crystal & case & functional & remark & kH/kD for the forward reaction at 125 °C & kH/kD for the forward reaction at 400 °C & hydrogen-to-deuterium isotope effect on the backward reaction rate at 125 °C & hydrogen-to-deuterium isotope effect on the backward reaction rate at 400 °C \\
\hline
Si DB backed by three N atoms near the interface of Si3N4 with the polar faces of Al0.25Ga0.75N & 1.0 Å into the amorphous Si3N4 from interface 2, the N face, (000-1), of Al0.25Ga0.75N against Si3N4, total charge 0, reaction: Si-H + H′2 → Si-H′ + HH′ & r2SCAN + harmonic transition-state theory & one path at one site in one model; only H's modes are counted; no tunnelling; not checked against measurements & 2.8 & 2.3 & 2.3 & 2.1 \\
V_O defect in the interface region of SiO2 on Si(001) & 0.1 Å into the Si from interface 1, total charge 0, reaction: Si-Si + HCl → Si-Cl + H-Si & r2SCAN + harmonic transition-state theory & one path at one site in one model; only H's modes are counted; no tunnelling; not checked against measurements & 2.3 & 1.8 & 2.7 & 1.9 \\
SiO2/Si0.75Ge0.25(001) strained to Si & Si dangling bond (backed by two Si and one Ge, a model of the Pb1 centre) near the interface, 1.0 Å into the Si0.75Ge0.25 from interface 1, total charge 0, reaction: Si-H + HCl → Si-Cl + H2 & r2SCAN + harmonic transition-state theory & one path at one site in one model; only H's modes are counted; no tunnelling; not checked against measurements & 1.8 & 1.6 & 1.9 & 1.8 \\